First-principles data

Formula, Space group, Theory, Result
C17H17N3O2S, "P21, no. 4", r2SCAN+rVV10, carbon 2p occupation number per atom 2.9; occupied C 2p band center relative to the valence band maximum -4.26 eV; hydrogen 1s occupation number per atom 0.7; occupied H 1s band center relative to the valence band maximum -5.16 eV; oxygen 2p occupation number per atom 4.8; occupied O 2p band center relative to the valence band maximum -3.16 eV
C9H11BO4, "P-1, no. 2", r2SCAN+rVV10, oxygen 2p occupation number per atom 4.4; occupied O 2p band center relative to the valence band maximum -4.53 eV
ScSeS, "P21, no. 4", r2SCAN, scandium 3d occupation number per atom 1.6; selenium 4p occupation number per atom 4.4; DOS-weighted average of E − EF over occupied Se 4p states -3.15 eV; sulfur 3p occupation number per atom 4.8; DOS-weighted average of E − EF over occupied S 3p states -2.95 eV
intermetallic CsRb2Bi, "Fm-3m, no. 225", r2SCAN+rVV10, bismuth 6p occupation number per atom 4.8; occupied Bi 6p band center relative to the valence band maximum -0.39 eV